First-principles data

merenskyite (PdTe2), -4.5% axial strain in the [11-20] direction
functional: GGA-PBE
DOS within ~0.2 eV of E_F: 0.477 states/eV per atom
average Fermi velocity: 6.831 10⁵ m/s
E_strained − E_unstrained: 10.81 meV per atom
uniaxial stress σ (positive in tension): -2.905 GPa

hexagonal YGa2 (space group P6/mmm)
functional: SCAN
DOS within ~0.2 eV of E_F: 0.368 states/eV per atom
average Fermi velocity: 6.982 10⁵ m/s

hexagonal NbZrN2 (space group P-6m2)
functional: WC
DOS within ~0.2 eV of E_F: 0.379 states/eV per atom

CrB-type NbB (space group Cmcm), sheared by +3.38% between the [010] and [001] axes
functional: r²SCAN
DOS within ~0.2 eV of E_F: 0.228 states/eV per atom
average Fermi velocity: 6.055 10⁵ m/s
isotropically averaged Drude plasma energy: 4.883 eV
ρ × λ (directional average): 14.37 10⁻¹⁶ Ω m²
E_strained − E_unstrained: 8.002 meV per atom
shear stress σ_s: 6.679 GPa